First-principles data

low-density amorphous structure of InGaZnO$_4$ at 4.75 grams per cubic centimetre, Ga atom (bonded to 4 O; 3.30 Å from the defect) at an O vacancy (charge 0; the missing O was bonded to 3 In; nearest metals In at 1.9 Å, In at 2.1 Å, In at 2.4 Å, Ga at 3.3 Å and Ga at 3.6 Å) | r2SCAN (remark: such values missed their lab check; a learned potential made the glass; the sign means little, as η is near 1) | ⁷¹Ga C_Q: -10.2 MHz | quadrupole asymmetry parameter η: 0.99
Ga$_2$O$_3$ with an amorphous structure, Ga atom (with a share of the trapped electrons; neighbours O at 1.90 and 1.95 Å; H at 1.68 Å; nearest metal Ga at 2.47 Å; 1.2 Å from the defect) at an O vacancy holding one H (charge -1; as H on metal; the missing O was bonded to 4 Ga; nearest metals Ga at 1.2 Å, Ga at 1.5 Å, Ga at 3.2 Å, Ga at 3.4 Å and Ga at 3.4 Å) | HSE06 on r2SCAN geometries (remark: such values missed their lab check; a learned potential made the glass; metals trap two of the electrons, and in HSE06 such forms are almost never as stable as charge +1) | ⁷¹Ga C_Q: -26.9 MHz | quadrupole asymmetry parameter η: 0.75